According to LAK on r²SCAN geometries, β-Ga2O3 (C2/m) with Mn on 8.33% of the Ga sites (3.2×10²¹ cm⁻³) (periodic array of neutral dopants, site beside 6 O, at the undoped r2SCAN lattice, site symmetry m, no spin-orbit coupling) (remark: not checked against measurements; another form is close in energy, and other methods may prefer it; one dopant per cell can't show mixed charge states) has a number of free carriers per dopant in the host's bands of 0.00. At the RPBE on r²SCAN geometries level, Sn on Ta's site in amorphous Ta40W35Si25 (mean over sites) (remark: not checked against measurements; a learned potential made the glass; only 2 sites gave a value) shows a substitution energy (against bulk Sn and bulk Ta) of 1.92 eV. At the DFT-r2SCAN level, a Ga atom (bonded to 4 O; 3.70 Å from the defect) at interstitial H (charge -1; as a hydroxyl; nearest metals Ga at 2.4 Å, In at 2.5 Å, In at 2.6 Å, Ga at 3.1 Å and In at 3.2 Å) in amorphous oxide of In and Ga in the atomic ratio 1:1 (remark: not checked against measurements; a learned potential made the glass; metals trap two of the electrons, and in HSE06 such forms are almost never as stable as charge +1; includes a lasting rearrangement of the glass; without the cell's charged background, about 0.2 eV higher per unit of positive charge; with the core hole its sign may differ) shows an initial-state Ga 1s binding-energy shift (relative to its element's mean in the defect-free film) of -0.16 eV and an initial-state Ga 1s binding-energy shift (relative to the same atom without the defect) of -0.09 eV. At the HSE06 ΔSCF on r²SCAN geometries level, a Ga atom (with a share of the trapped electrons; neighbours O at 1.90, 1.91, 2.13 and 2.14 Å; nearest metal Ga at 2.38 Å; 4.44 Å from the defect) at interstitial H (charge -1; as a hydroxyl; nearest metals Ga at 2.3 Å, Ga at 2.4 Å, Ga at 2.6 Å, Ga at 2.7 Å and Zn at 3.1 Å) in amorphous oxide of Ga and Zn in the atomic ratio 5:1 (remark: not checked against measurements; a learned potential made the glass; metals trap two of the electrons; without the cell's charged background, about 0.2 eV higher per unit of positive charge) shows a core-level Ga 2p binding-energy shift (relative to its element's mean in the defect-free film) of -0.42 eV. At the LAK on r²SCAN geometries level, an O atom (bonded to 2 Ga and 1 Zn; 3.09 Å from the defect) at interstitial H (charge -1; as a hydroxyl; nearest metals Ga at 2.5 Å, Ga at 2.5 Å, Ga at 2.8 Å, In at 2.8 Å and In at 3.0 Å) in amorphous indium gallium zinc oxide with an atomic ratio of In:Ga:Zn = 1:2:1 (remark: such values missed their lab check; a learned potential made the glass; it may ionize in a larger cell; metals trap two of the electrons, and in HSE06 such forms are almost never as stable as charge +1; includes a lasting rearrangement of the glass; the sign means little, as η is near 1) shows a quadrupole coupling C_Q of ¹⁷O of -4.28 MHz. According to DD-RSH-CAM, K(Hf) in ordered Hf0.5Zr0.5O2 (Cmmm) has a transition level above valence band (+1/0) of 1.74 eV, a transition level below conduction band (+1/0) of 4.78 eV, a transition level above valence band (0/-2) of 1.79 eV, a transition level below conduction band (0/-2) of 4.73 eV, a transition level above valence band (-2/-3) of 1.90 eV and a transition level below conduction band (-2/-3) of 4.63 eV. According to DFT-r2SCAN, As on Ga's site near the interface of Al2O3 on In0.5Ga0.5As(110) (9.1 Å into the In0.5Ga0.5As from interface 2, the lower (110) face of In0.5Ga0.5As against Al2O3, at a site bonded to 4 As) (remark: one site in one model; shallow levels aren't counted) has a stable charge across the gap of In0.5Ga0.5As of 1 e. At the r²SCAN+rVV10 level, SiH3(NiPr2) adsorbed on bare β-Si3N4(0001) (coverage 0.67 per nm², intact) (remark: not checked against measurements; the surface is metastable, as it has a lower form; at best metastable, as a reacted form is lower in r2SCAN+rVV10) shows an adsorption energy (negative if bound) of -1.79 eV.